PBEsol against the same mixture relaxed again gives tetragonal Th2GeN2 [I4/mmm, tetragonal] (compare: mixture) a ΔE vs. competing-phase mixture (PBEsol) of 95 meV atom⁻¹.
PBEsol against the same mixture relaxed again gives NaCl-type ThS (compare: mixture) a ΔE vs. competing-phase mixture (PBEsol) of -174 meV atom⁻¹.